compound & symmetry & case & theory & result \\
\hline
CdAlSiN3 & P21 & biaxially strained by -3% in the (100) plane & DFT (r2SCAN) & E_strain 24.48 meV per atom; mean biaxial stress (tension positive) -11.58 GPa \\
sodium indium gallium oxide Na3In2GaO6 & P-31m & -1% [0001] uniaxial strain & DFT (r2SCAN) & E_strain 0.849 meV per atom; axial stress under uniaxial loading (tensile positive) -2.298 GPa \\
scandium sulfide Sc2S3 & C2/m & -0.75% [010] uniaxial strain & DFT (LDA) & E_strain 0.435 meV per atom; axial stress under uniaxial loading (tensile positive) -0.941 GPa \\
BaNiO3 & P63mc & -1% biaxial strain in the (0001) plane & PET-OMat-S (machine-learned potential) & E_strain 1.839 meV per atom; mean biaxial stress (tension positive) -2.203 GPa \\
low-pressure Mg3BN3 & - & biaxially strained by +1.6% in the (10-10) plane & DFT (r2SCAN) & E_strain 3.799 meV per atom; mean biaxial stress (tension positive) 3.037 GPa \\
Na2GeN2 & I4/mmm & biaxially strained by -1.5% in the (100) plane & DFT-PBEsol & E_strain 2.804 meV per atom; mean biaxial stress (tension positive) -1.899 GPa \\
hexagonal diamond Si & P63/mmc & +4.5% shear strain between [1-100] and [0001] & SCC-DFTB (tight binding) & E_strain 6.865 meV per atom; shear stress component 2.398 GPa \\
Nb3CuAu2Zn6 intermetallic & Cmmm & -3.6% [010] uniaxial strain, lateral dimensions fixed & CHGNet 0.3.0 (machine-learned potential) & E_strain 9.916 meV per atom; axial stress under uniaxial loading (tensile positive) -5.888 GPa \\
potassium strontium tin sulfide K2SrSnS4 & I-42m & biaxially strained by -4.5% in the (001) plane & SevenNet-0+D3(BJ) (machine-learned potential) & E_strain 17.74 meV per atom; mean biaxial stress (tension positive) -2.656 GPa \\
TaP & I41md & +1.6% biaxial strain in the (001) plane & hybrid DFT (HSE06) & E_strain 10.40 meV per atom; mean biaxial stress (tension positive) 6.596 GPa \\
ordered Ge0.125Si0.875 & Cm & (001) in-plane biaxial strain of -2.4%, no out-of-plane cell relaxation & Tersoff (force field) & E_strain 17.29 meV per atom; mean biaxial stress (tension positive) -5.959 GPa \\
rubidium cadmium chloride RbCdCl3 & P63/mmc & biaxially strained by +1.5% in the (10-10) plane & DFT (r2SCAN) & E_strain 1.423 meV per atom; mean biaxial stress (tension positive) 0.506 GPa \\
Al3PSb2 & I-4m2 & (110) in-plane biaxial strain of +1%, no out-of-plane cell relaxation & DFT (r2SCAN) & E_strain 2.354 meV per atom; mean biaxial stress (tension positive) 1.408 GPa \\
RbNaTeCl6 & P312 & -1.2% [1-100] uniaxial strain & r²SCAN+D3(BJ) & E_strain 0.117 meV per atom; axial stress under uniaxial loading (tensile positive) -0.103 GPa \\
In4GaAsSb4 & Imm2 & biaxially strained by -1.2% in the (001) plane & DFT (r2SCAN) & E_strain 2.101 meV per atom; mean biaxial stress (tension positive) -0.870 GPa \\
ZrNiCuAl intermetallic & F-43m & biaxially strained by +1.5% in the (001) plane & EAM (force field) & E_strain -0.105 meV per atom; mean biaxial stress (tension positive) 0.032 GPa \\